DFT results

At the r2SCAN level, tetragonal In2Zr9Hf in #123 shows a (ρλ)_max (worst transport axis) of 28.7 ×10⁻¹⁶ Ω m².

At the r²SCAN+rVV10 level, triclinic C26H28N6O4S2 in #2 shows a formation enthalpy of -0.1 eV/atom.